{"formula": "gas-phase reaction AlCl3 → AlCl2 + Cl", "xc": "a collision-limit estimate on ωB97M-V//PBE0-D3(BJ)", "remark": "not checked against measurements", "upper-limit estimate of log10(k∞ / s⁻¹) at T = 200 °C": -36.6, "upper-limit estimate of log10(k∞ / s⁻¹) at T = 300 °C": -27.2, "upper-limit estimate of log10(k∞ / s⁻¹) at T = 400 °C": -20.6}
{"formula": "reaction OsBr2(g) + e⁻ → OsBr⁻(g) + Br(g)", "xc": "PBE0-D3(BJ)//ωB97X-D3(BJ)", "remark": "not checked against measurements; includes a large, rough spin-orbit shift", "thermodynamic threshold energy at 0 K [eV]": 1.78}
{"formula": "Ni2Si", "sg": "No. 62", "case": "randomly distributed substitutional Ni on Si sites, concentration 36% on the silicon sublattice, 12.0 per 100 sites overall", "xc": "r²SCAN on PBEsol geometries", "remark": "a cell changed shape, which a film might not allow", "approximate Si share of the projected DOS at the Fermi level [%]": 2, "approximate Ni share of the projected DOS at the Fermi level [%]": 98}
{"formula": "CoH(PF3)2* → CoH(PF3)* + PF3* on Co/Si-terminated CoSi(100)", "xc": "rev-vdW-DF2", "remark": "this method missed its lab check", "activation energy from the adsorbed reactant [eV]": 0.81}
{"formula": "decomposition of surface-bound CH3CCH to surface-bound CH2CCH and hydrogen adatom on W(110)", "xc": "rev-vdW-DF2", "remark": "this method missed its lab check", "activation energy from the adsorbed reactant [eV]": 0.67, "apparent activation barrier, referenced to the gas-phase reactant [eV]": -3.74}
{"formula": "amorphous InGaZnO4 cooled from the melt at 270 K/ps", "case": "O atom (bonded to 2 In, 1 Ga and 1 Zn; 3.69 Å from the defect) at an O vacancy holding one H (charge +1; as H on metal; the missing O was bonded to 1 Ga and 3 Zn; nearest metals Ga at 1.8 Å, Zn at 2.1 Å, Zn at 2.3 Å, Zn at 2.8 Å and Zn at 2.9 Å)", "xc": "HSE06 on r²SCAN geometries", "remark": "such values missed their lab check; a learned potential made the glass", "oxygen-17 quadrupolar coupling C_Q [MHz]": 3.31}
{"formula": "Al(C2H5)Cl2* ⟶ Al(C2H5)Cl* + Cl* at the Al-terminated (110) facet of γ-phase TiAl", "xc": "harmonic transition-state theory on rev-vdW-DF2", "remark": "this method missed its lab check on barriers", "log₁₀ of the forward rate constant kf (s⁻¹) at 200 °C": 10.5, "log₁₀ of the forward rate constant kf (s⁻¹) at 300 °C": 10.9, "log₁₀ of the forward rate constant kf (s⁻¹) at 400 °C": 11.1, "300 °C reverse rate constant per site at unit coverages, log10(k/s⁻¹)": 12.1, "log10 of the probability of reaction per surface impingement from the gas at 300 °C": 0.0}
{"formula": "thermal ALD of Mo on Mo(321) using Mo(N(CH3)2)4 and O3", "case": "doses: 10 Pa for 2 s then 100 Pa for 10 s, with 5 s purges", "xc": "a mean-field microkinetic model on optB88-vdW//rev-vdW-DF2 (worse than guessing on published processes)", "remark": "this model missed its lab check; every site acts as a step edge in the model; the model has no sink for the precursor's carbon, so any that stays limits growth; saturation is unsure, as dense layers rebuild the surface", "ALD window start temperature (temperature scan 50 to 400 °C) [°C]": 375}
{"formula": "LuRu", "sg": "No. 221", "case": "monocrystalline with (001) top facet, current flow in the plane of that facet and normal to [100], zero surface specularity", "xc": "r²SCAN + a Boltzmann size-effect model", "remark": "not checked against measurements; its bulk resistivity comes from a calculation that missed its lab check", "square-wire resistivity at 295 K and 5 nm linewidth [uOhm cm]": 16.7, "square-wire resistivity at 295 K and 10 nm linewidth [uOhm cm]": 11.8, "square-wire resistivity at 295 K and 20 nm linewidth [uOhm cm]": 9.27}
{"formula": "hydroxylated (101) surface of α-cristobalite SiO2, 4.9 OH nm⁻², all single silanols", "case": "reaction O-Sn(NMe2)3* + H2O + H2O → O-Sn(NMe2)2(OH)* + HNMe2 + H2O (co-reactant's ligand exchange; following O-H* + Sn(NMe2)4 → O-Sn(NMe2)3* + HNMe2; the grafted Sn is bonded to one O of the surface), in-plane supercell area 1.63 nm²", "xc": "r²SCAN+rVV10", "TS distance between the H and O atoms that become bonded [Å]": 1.37, "TS distance between the H and N atoms that become bonded [Å]": 1.33, "TS distance between the Sn and O atoms that become bonded [Å]": 2.30, "TS bond length of the shorter of the two O–H bonds that are cleaved [Å]": 1.08, "transition-state interatomic distance of the O–H bond broken in the reaction, larger of two values [Å]": 1.18, "TS bond length of the Sn–N bond that is cleaved [Å]": 2.13}
{"formula": "H-terminated 4H-SiC(0001) (one H per surface Si)", "case": "surface Si atom (bonded to 3 C, and to O of the adsorbate; 0.1 Å below the adsorbate-free surface's top heavy atom) beside reacted RuO4 (split into ORu (on C and Si) and 3 × OH (with H from the slab, on Si)), 1.02 nm⁻² coverage", "xc": "r²SCAN ΔSCF on r²SCAN+rVV10 geometries", "remark": "its lab check passed, but had no case like this; other products may be lower", "BE(Si 2p3/2) relative to E_vac of the surface prior to adsorption (single-line experimental calibration) [eV]": 106.23, "Si 2p3/2 BE shift from the substrate signal [eV]": 0.60, "initial-state term of ΔEB(Si 2p3/2) relative to the substrate line [eV]": 0.30, "Si 2p3/2 XPS shift due to final-state effects, measured from the substrate's own peak [eV]": 0.30}
{"formula": "wurtzite GaN", "case": "F_i–F_i complex, net charge -1, electron spin 1/2, roughly Cs local symmetry", "xc": "PBEsol on HSE06 geometries", "N↑ − N↓ summed over all F atoms [electrons]": 0.09, "N↑ − N↓ summed over all Ga atoms [electrons]": 0.01, "N↑ − N↓ summed over all N atoms [electrons]": 0.91}
{"formula": "polar orthorhombic (Pca21) Hf0.5Zr0.5O2 with Mn on 3.12% of the cation sites and compensating vacancies on 1.56% of the O sites", "case": "0 GPa, Zr16Hf15MnO63 quasirandom supercell, single configuration", "xc": "LDA", "remark": "not checked against measurements", "one third of the trace of the optical dielectric tensor": 5.37}
{"formula": "wz-GaN with Sc on 33.3% of all cation sites, ordered into alternate cation layers along c", "case": "monodomain state, Ga32Sc16N48 cell at its equilibrium lattice parameters", "xc": "r²SCAN+rVV10", "remark": "this method missed its lab check", "piezoelectric coefficient d33 [pm/V]": 8.1, "piezoelectric coefficient d31 [pm/V]": -3.4, "piezoelectric coefficient d15 [pm/V]": -4.5, "d33,f of a substrate-clamped film along the c axis [pm/V]": 5.00}
{"formula": "amorphous Si3N4 with 4.3 NH2 and 4.3 NH per nm²", "case": "reaction C5H7O2* + H2O → Hacac + OH* at a full inhibitor layer of acetylacetone (enol) (bound by Hacac + NH2* → C5H7O2* + NH3; 3.4 per nm²), 1.16 nm² cell, gas at 10 Pa", "xc": "transition-state theory on ωB97M-V//r²SCAN+rVV10", "remark": "r2SCAN+rVV10 missed its lab check on layers' densities and losses; a higher saddle may lie on the way; its edge-sharing tetrahedra may be unusually reactive; one patch of a glass that a learned potential made; the loss may only thin the layer; the slab has a lower form", "log10 of the site-normalized net reaction rate in s⁻¹ at 150 °C, with competing channels neglected": -8.8, "log10 of the site-normalized net reaction rate in s⁻¹ at 250 °C, with competing channels neglected": -7.2, "log10 of the site-normalized net reaction rate in s⁻¹ at 350 °C, with competing channels neglected": -6.0, "log10 of the site-normalized net reaction rate in s⁻¹ at 450 °C, with competing channels neglected": -5.2}
{"formula": "amorphous In-Ga oxide (In:Ga = 2:1)", "case": "In atom (bonded to 6 O; 3.57 Å from the defect) at interstitial H (charge +1; as a hydroxyl; nearest metals Ga at 2.5 Å, Ga at 2.6 Å, Ga at 2.6 Å, In at 2.8 Å and In at 2.9 Å)", "xc": "HSE06 on r²SCAN geometries", "remark": "such values missed their lab check, which had only other elements; a learned potential made the glass; the sign means little, as η is near 1", "¹¹⁵In nuclear quadrupole coupling constant (C_Q) [MHz]": -253}
{"formula": "CHBr + Cl channel of gas-phase CHClBr dissociation", "xc": "CCSD(T)//ωB97X-D3(BJ)", "remark": "not checked against measurements; a ground state's spin is unsure; spin-contaminated", "dissociation energy at 0 K [eV]": 3.59}
{"formula": "Ti(CH3)Cl3/SiH3CH3 thermal ALD process for TiSi2 on Si-terminated TiSi2(111) (C54 phase)", "case": "doses: 10 Pa for 2 s then 100 Pa for 10 s, with 5 s purges", "xc": "a mean-field microkinetic model on rev-vdW-DF2 (worse than guessing on published processes)", "remark": "this model missed its lab check; the model has no sink for the precursor's carbon, so any that stays limits growth; saturation is unsure, as dense layers rebuild the surface; no growth of TiSi2, with solid C favoured; that may be false, as this functional puts deposition too far uphill", "net growth per cycle of silicon at a deposition temperature of 100 °C [atoms/nm²]": 0.00, "net growth per cycle of titanium at a deposition temperature of 100 °C [atoms/nm²]": 0.00, "net growth per cycle of silicon at a deposition temperature of 200 °C [atoms/nm²]": 0.00, "net growth per cycle of titanium at a deposition temperature of 200 °C [atoms/nm²]": 0.00, "net growth per cycle of silicon at a deposition temperature of 400 °C [atoms/nm²]": 0.00, "net growth per cycle of titanium at a deposition temperature of 400 °C [atoms/nm²]": 0.00}
{"formula": "clean tungsten (110) versus OH-terminated amorphous SiO2 (4.1 OH/nm²)", "case": "initial uptake of trichloro(cyclopentadienyl)hafnium after the inhibitor aniline (100 Pa; a full layer wherever it stays), 10 Pa precursor partial pressure", "xc": "transition-state theory on rev-vdW-DF2//r²SCAN+rVV10 (no better than guessing on published processes)", "remark": "this method missed its lab check on sticking probabilities; first steps on ideal surfaces, not a film's selectivity; one patch of a glass that a learned potential made; the limits are for a further step that takes 1 s or no time; the slab has a lower form; this approach missed its lab check on selectivity; uptake on SiO2 may be too low; uptake on W(110) may be too high", "log10 uptake-rate ratio, W(110) over SiO2, at 150 °C (lower bound)": 0.3, "log10 uptake-rate ratio, W(110) over SiO2, at 250 °C (lower bound)": 0.4, "log10 uptake-rate ratio, W(110) over SiO2, at 350 °C (lower bound)": 0.5, "upper end of the range of log10(rate on W(110) / rate on SiO2) for uptake at 150 °C": 2.3, "upper end of the range of log10(rate on W(110) / rate on SiO2) for uptake at 250 °C": 3.0, "upper end of the range of log10(rate on W(110) / rate on SiO2) for uptake at 350 °C": 3.4}
{"formula": "dissociation step *CH3CHCH2N(CH3)CH3 → *CH3CHCH2 + *N(CH3)2 on the Al-terminated (001) facet of theta-phase CuAl2", "xc": "harmonic transition-state theory on rev-vdW-DF2", "remark": "this method missed its lab check on barriers", "log₁₀ of the forward rate constant kf (s⁻¹) at 200 °C": 3.7, "log₁₀ of the forward rate constant kf (s⁻¹) at 300 °C": 5.7, "log₁₀ of the forward rate constant kf (s⁻¹) at 400 °C": 7.0, "300 °C reverse rate constant per site at unit coverages, log10(k/s⁻¹)": 0.6}
{"formula": "an isolated pair of neutral Be and Kr atoms", "case": "lowest electronic state found, head-on collision, by centre-of-mass energy", "xc": "scalar-relativistic PBE0", "remark": "not checked against measurements", "distance of closest approach at 1000 eV [Å]": 0.3338, "distance of closest approach at 3000 eV [Å]": 0.1957}
{"formula": "B- and P-doped silica glass with B:P:Si = 3:2:14 (simulated as Si28B6P4O75)", "case": "reaction P-O + H2O → P-OH + H-O of one molecule with one P-O bond, at a representative 1.57 Å P–O bond, attacked P coordinated by 4 O, leaving O by 1 P and 1 Si, P–O–Si angle 127°", "xc": "r²SCAN+rVV10", "remark": "not checked against measurements; the glass is a bond-switching model; other bonds change too", "energy of the molecular precursor state relative to the gas-phase molecule plus the empty glass [eV]": -0.43}
{"formula": "2H-WS2", "sg": "P63/mmc", "case": "interstitial Ti", "xc": "HSE06", "remark": "a lower state may be missing; a less sure level; less sure for a partly filled d or f shell; this method missed its lab check", "charge-state transition level (+2/+1) referenced to the VBM [eV]": 1.07, "charge-state transition level (+2/+1) under the CBM [eV]": 0.52}
{"formula": "m-ZrO2 (010) slab in vacuum (P21/c, 6 cation layers)", "case": "adsorbate density 1 NH3/27 Å² on each face", "xc": "HSE06 on r²SCAN+rVV10 geometries", "remark": "not checked against measurements", "surface energy γ (mean of both faces, relative to the crystal and free NH3 at 0 K) [J/m^2]": 1.0, "energy with respect to the bulk monoclinic (P21/c) phase and isolated NH3 at 0 K [meV per cation]": 274.3, "integral adsorption energy per NH3, starting from the uncovered film (negative for exothermic uptake) [eV]": -0.522}